Simulation summary

chromium heminitride (Cr₂N) (I4₁/amd) / DFT (r2SCAN) / interband ε2 (0.5 eV) 27 / interband ε2 (0.75 eV) 16 / interband ε2 (1 eV) 15 / interband ε2 (1.25 eV) 17 / interband ε2 (1.5 eV) 22 / interband ε2 (2 eV) 13